crystal, space group, case, experiment, theory, remark, result
ordered Ga0.4Al0.6P0.8As0.2, "R3m, #160", "(11-20) facet, 5.8 Å film", -, DFT-PBEsol, -, surface formation energy 1.0 J m⁻²
BP, -, sheet, -, DFT-PBEsol, -, CBM depth below vacuum 4.3 eV
MnP-type NiSi, "Pnma, #62", -, formation enthalpy = -86.1 kJ/mol (298 K), revPBE, doubtful: it includes the strain energy of another functional's geometry, formation energy per atom -0.4 eV atom⁻¹
tin lead oxide SnPbO2, "P4/nmm, #129", "two-dimensional crystal, 4 layers", -, rev-vdW-DF2, -, average nearest-neighbour interatomic distance 2.279 Å; out-of-plane distance between the outermost atoms 17.62 Å; average spacing between adjacent layers 5.096 Å